Simulation summary

PtPdSi2 [No. 11], uniaxial [100] strain of -1.5% by GGA-PBEsol -> density of states within about 0.2 eV of the Fermi level 0.235 states/eV per atom, energy relative to the unstrained cell 2.360 meV/atom, uniaxial stress, positive in tension -3.150 GPa
TiSi2N4 [No. 9], lattice fixed to that of GeSi2N4 by GGA-PBE -> mean distance to the nearest neighbour 1.752 Å, mean distance from the Ti site to its 4 nearest neighbours 1.897 Å